At the PET-OMat-S (machine-learned potential) level, the (010) surface of Ag2S in Cmcm (14.8 Å film) shows a surface energy of 0.1 J/m2. At the PET-OMAD-S+D3(BJ) (machine-learned potential) level, a TiO2(10-11) slab in No. 154 (slab thickness = 7.8 Å) shows a surface energy of 0.4 J/m2. Experimentally, TiO2 (rutile, P42/mnm) has a mean surface energy of 2.2 J/m² (surface enthalpy). According to vdW-DF, the (110) surface of HfSnS4 in Imma (7.7 Å film) (remark: doubtful: it includes the strain energy of another functional's geometry) has a surface energy of 0.5 J/m2. At the MS2 level, a B4 MgO(10-10) slab (slab thickness = 5.7 Å) (remark: doubtful: it includes the strain energy of another functional's geometry) shows a surface energy of 1.4 J/m2. Experiment gives MgO (Fm-3m) a mean surface energy of 1 J/m² (298 K, in vacuum or inert gas).